Simulation summary

* AgZn2 (Cm): r²SCAN width of hyperbolic range 0.00 eV, mean interband ε2 from 800 to 2500 nm 26
* KNaTl2Cl4 (P2/m): r²SCAN+rVV10 formation energy -1.68 eV per atom
* BaAlTaO5 (C2/c): r²SCAN shifted to the HSE06 gap refractive index at 589 nm (at 8° from a) 1.92, refractive index at 589 nm (along b) 1.94, refractive index at 589 nm (nearly perpendicular to the ab plane) 1.96
* BaSr4Mg (P4/mmm): r²SCAN magnetisation 0.001 T